the reaction of adsorbed cyclo[C(C(C)(CH3))CHCC(CH2)CHCH] with adsorbed O to adsorbed cyclo[C(C(C)(CH3))CCC(CH2)CHCH] and OH on Ru(0001) was studied in optB88-vdW//rev-vdW-DF2 (remark: not checked against measurements), where its reaction energy with each species adsorbed separately equals 0.87 eV.

The reaction MoCl5 → MoCl4* + Cl* at a full inhibitor layer of 3-hexyne (bound by hexyne → C6H9* + ½ H2; 3.3 per nm²), less one molecule per cell, on bare Mo(110) slab (slab cell with a surface area of 1.54 nm²) was studied in optB88-vdW//r2SCAN+rVV10 (remark: not checked against measurements; other bonds change too), where its reaction energy with the products still adsorbed, referenced to the separated reactants equals -4.83 eV.

The reaction OH* + MeSH → SMe* + H2O (MeSH = methanethiol) on methylated a-SiO2 slab modeling SiOCH, bearing 2.8 Si-CH3 groups and 1.4 OH groups per nm² (slab cell with a surface area of 1.45 nm²) was studied in ωB97M-V//r2SCAN+rVV10 (remark: not checked against measurements; one patch of a glass that a learned potential made; the slab may have a lower form), where its reaction energy with the products still adsorbed, referenced to the separated reactants equals 0.12 eV, its overall reaction energy, separated reactants to separated products equals 0.42 eV and its by-product desorption energy equals 0.31 eV.

Within optB88-vdW//rev-vdW-DF2, the reaction IrF6* + AlH2* → IrF5* + AlH2F* on Ir(111) (remark: this method puts whole depositions too far uphill; a bond is so stretched that an adsorbate may be little more than its pieces) is found to have a reaction energy with each species adsorbed separately of -3.03 eV.

Within r2SCAN+rVV10//rev-vdW-DF2, the reaction CHOH* → HCO* + H* on Si-terminated tetragonal MoSi2(112) (remark: not checked against measurements; the surface itself rearranges) is found to have a reaction energy with each species adsorbed separately of -0.64 eV.